r²SCAN run on ZB gallium(III) arsenide, Si-on-Ga substitution adjacent to an O-on-As substitution, charge state +2 (remark: such values missed their lab check; one k-point can split like atoms by about 0.3 eV) finished: mean initial-state As 3d binding energy shift of 2 atoms at 2.8 Å from the defect centre, relative to the pristine crystal = 0.60 eV, initial-state As 3d core-level shift ΔEB with respect to the perfect crystal for the atom at 3.0 Å from the defect centre = 0.72 eV, mean initial-state As 3d binding energy shift of 2 atoms at 3.9 Å from the defect centre, relative to the pristine crystal = 0.38 eV, initial-state As 3d core-level shift ΔEB with respect to the perfect crystal for the atom at 4.3 Å from the defect centre = 0.56 eV, mean initial-state As 3d binding energy shift of 2 atoms at 4.6 Å from the defect centre, relative to the pristine crystal = 0.57 eV, initial-state As 3d core-level shift ΔEB with respect to the perfect crystal for the atom at 4.9 Å from the defect centre = 0.44 eV